Compound & Space group & Case & Functional & Result \\
\hline
Y3C & R-3m & - & rev-vdW-DF2 & net moment 0.0 μB/atom \\
LaRu$_2$C$_2$ & I4/mmm, #139 & - & DFT-r2SCAN & bulk modulus 151 GPa \\
Ti$_4$NbIn$_3$ & I4/mmm, #139 & wavelength: 633, thickness: 10 & DFT-r2SCAN & yellowness b* 6; chroma C* 6; share of sunlight that a flat surface absorbs 43 %; transmittance of daylight through a film 10 nm thick 19 %; width of the hyperbolic range of photon energy 0.00 eV; contrast of the reflectance between polarisations at 633 nm 2 points \\
MgRh3O6 & P2/m & - & DFT-r2SCAN & largest atomic moment 0.22 μB; magnetisation 0.04 T; size of the spin polarisation at Fermi level 79 % \\
Rh2Pt7 & C2/m & - & r2SCAN+rVV10 & energy of formation 0.0 eV/atom \\
HfZnAl$_2$ & Cmcm, #63 & - & DFT-r2SCAN & energy of formation -0.3 eV/atom \\
OsAs4 & C2221 & - & DFT-r2SCAN & net moment 0.0 μB/atom \\
wurtzite lanthanum nitride & - & - & DFT-HSE06 & lattice thermal conductivity in its best direction at 300 K by the Boltzmann equation in HSE06 46.04 W/(m K) \\
Ag2HgSnS4 & I-42m & - & r2SCAN+rVV10 & bulk modulus 61 GPa \\
BaCdO$_2$ & Pnma, #62 & - & r2SCAN+rVV10 & shear modulus 42 GPa; Young's modulus 111 GPa \\
Ti2Zn3Al3 & Pmmm & - & r2SCAN+rVV10 & ratio of the second-greatest to the greatest of the three principal plasma energies 0.95; share of sunlight that a flat surface absorbs 48 %; transmittance of daylight through a film 10 nm thick 23 %; plasmonic quality −ε1/ε2 at 1550 nm 0.61; reflectance at 1550 nm 66 %; contrast of the reflectance between polarisations at 1550 nm 8 points \\
CuCrSnS$_4$ & P4$_1$22, #91 & gap: HSE06, wavelength: 248, period: 100, width: 30, height: 150 & Meep, on r2SCAN with the gap of HSE06 & wire-grid extinction ratio at 248 nm 31.1 dB; wire-grid transmittance at 248 nm 46 % \\
Y$_3$Ni$_4$Zn$_2$ & Amm2, #38 & (102) surface, spin-restricted & r2SCAN+rVV10 & surface energy 1.5 J/m2 \\
Ca$_2$BeN$_2$ & I4/mmm, #139 & - & DFT-r2SCAN & net moment 0.0 μB/atom \\
Cd2AsBr & I-42d, tetragonal & - & r2SCAN+rVV10 & volume 31 Å³/atom \\
AcPd$_2$Si$_2$ & C2/c, #15 & - & DFT-r2SCAN & calculated band gap 0.0 eV \\